First-principles data

[LAK on r2SCAN geometries] amorphous indium-gallium oxide (2:1 In:Ga), In atom (bonded to 6 O; 3.43 Å from the defect) at interstitial H (charge -1; as a hydroxyl; nearest metals In at 2.6 Å, In at 2.6 Å, In at 2.8 Å, In at 2.9 Å and In at 3.3 Å) (remark: such values missed their lab check, which had only other elements; a learned potential made the glass; metals trap two of the electrons, and in HSE06 such forms are almost never as stable as charge +1): quadrupole coupling C_Q of ¹¹⁵In = 280 MHz
[r2SCAN+rVV10 + harmonic transition-state theory on rescaled r2SCAN geometries and vibrations] Pt (platinum) in Fm-3m, #225, interstitial phosphorus (P_i) diffusion (remark: not checked against measurements; run without spin, though r2SCAN would give the crystal moments; the small cell strains the saddle, raising its energy; most of the impurity would be trapped at vacancies, so a measured diffusivity would be lower): log10 of the diffusivity in m²/s (100 °C) = -21.6, log10 of the diffusivity in m²/s (400 °C) = -14.7, log10 of the diffusivity in m²/s (800 °C) = -11.5, activation energy of diffusion (Arrhenius slope at 400 °C) = 1.14 eV, log10 of the diffusion prefactor D0 in m²/s (400 °C) = -6.2
[DFT (r2SCAN)] molybdenum grain-boundary diffusion along the CSL Σ5 (210)[001] symmetric tilt boundary in face-centred cubic iridium (remark: this method missed its lab check): migration barrier of the pair of substitutional Mo and a vacancy on Ir sites (along [001]) = 1.67 eV, migration barrier of the pair of substitutional Mo and a vacancy on Ir sites (along [1-20]) = 2.04 eV, migration barrier of the Mo interstitial or interstitialcy (along [001]) = 1.49 eV, migration barrier of the Mo interstitial or interstitialcy (along [1-20]) = 1.82 eV
[PBEsol on HSE06 geometries] monoclinic ZrO2 in P21/c, C on O's site next to Cl on O's site, charge -2, spin 1/2, on the O site with 4 Zr at a mean 2.21 Å and the O site with 3 Zr at a mean 2.09 Å, about C1 symmetry, nucleus: Cl with 3 Zr at 2.41 to 2.64 Å, 2 O at 2.63 to 2.69 Å and 1 C at 2.72 Å, part of the defect, 2.41 Å from the atom with the most spin: quadrupole coupling eQVzz/h of ³⁵Cl = 11.8 MHz, net spin on the atom (in its Voronoi cell) = 0.014 electrons